Simulation summary

| formula | symmetry | system | theory | remark | result | experimental value |
|---|---|---|---|---|---|---|
| a vacancy of S in free-standing monolayer MoS2 (2H) under 2% biaxial compression | - | - | rev-vdW-DF2 | such values missed their lab check | transition level ε(0/-1) measured from the VBM 1.64 eV; transition level ε(0/-1) measured down from the CBM 0.17 eV; (0/-1) charge transition level relative to the vacuum level -4.43 eV | - |
| HfO2 | Pca21 | C on O's site next to Mg on Hf's site, in its lowest form at each charge | r2SCAN | not checked against measurements | transition level ε(+2/+1) measured from the VBM 2.66 eV; dε(+2/+1)/dP, referenced to the VBM -15 meV/GPa; linear pressure coefficient of E_CBM − ε(+2/+1) 26 meV/GPa | - |
| zinc-blende GaP | F-43m | Li on Ga's site, in its lowest form at each charge | DD-r2SCAN | not checked against measurements | transition level ε(-1/-2) measured from the VBM 0.48 eV; dε(-1/-2)/dP, referenced to the VBM -6 meV/GPa; linear pressure coefficient of E_CBM − ε(-1/-2) -12 meV/GPa | - |
| C | Fd-3m | Zn on C's site | DD-RSH-CAM | - | transition level ε(+1/0) measured from the VBM 1.25 eV; transition level ε(+1/0) measured down from the CBM 4.31 eV; transition level ε(0/-1) measured from the VBM 2.14 eV; transition level ε(0/-1) measured down from the CBM 3.42 eV; transition level ε(-1/-2) measured from the VBM 3.20 eV; transition level ε(-1/-2) measured down from the CBM 2.36 eV | - |
| wurtzite AlN | - | interstitial Ar | G0W0 from r2SCAN + r2SCAN relaxation energies | the carriers may be the host's own; a lower state may be missing; not converged with the cell's size; an unsure finite-size correction; the host's gap may be too narrow; not checked against measurements | transition level ε(+2/+1) measured from the VBM 1.58 eV | - |
| β-Si3N4 | P63/m | Rh on Si's site | DD-RSH-CAM | less sure for a partly filled d or f shell | transition level ε(-2/-4) measured from the VBM 5.70 eV; transition level ε(-2/-4) measured down from the CBM 1.18 eV | - |
| Bi_Se substitutional impurity in free-standing monolayer SnSe with a puckered honeycomb lattice | - | - | r2SCAN+rVV10 + SOC | an unsure charge correction; such values missed their lab check | transition level ε(+2/+1) measured from the VBM -0.22 eV; transition level ε(+2/+1) measured down from the CBM 1.52 eV; (+2/+1) charge transition level relative to the vacuum level -4.86 eV | - |
| β-Ga2O3 | C2/m, No. 12 | Fe-for-Ga substitution, 6-fold O-coordinated Ga site, mean distance 2.00 Å, total magnetic moment 5 μB for q = 0 and 4 μB for q = -1 | HISS | this level is far from its measurements; this method missed its lab check | transition level ε(0/-1) measured from the VBM 4.07 eV; transition level ε(0/-1) measured down from the CBM 1.32 eV | Ga2O3 (β, C2/m): defect level below the conduction band = 0.8 eV (single crystal, for Fe, acceptor, Fe on Ga site, E2 electron trap, approximate), defect level below the conduction band = 0.8 eV (for Fe, deep acceptor, mainly on octahedral Ga(II) site) |